Computed values

Calculations on AuLa2O4 (I4/mmm, No. 139) with r2SCAN yield a lanthanum electric field gradient (Vzz) of 5.66 ×10²¹ V/m², an asymmetry parameter of the electric field gradient at La of 0.00, a magnitude of CQ(La) of 28.2 MHz and a highest La NQR frequency of 6.04 MHz.
With r2SCAN, we obtain for Fe2Hf2Ge2C (C2/m, No. 12) a germanium electric field gradient (Vzz) of 7.69 ×10²¹ V/m², an asymmetry parameter of the electric field gradient at Ge of 0.11, a magnitude of CQ(Ge) of 36.5 MHz, a highest Ge NQR frequency of 6.07 MHz, a carbon electric field gradient (Vzz) of -1.20 ×10²¹ V/m² and an asymmetry parameter of the electric field gradient at C of 0.23.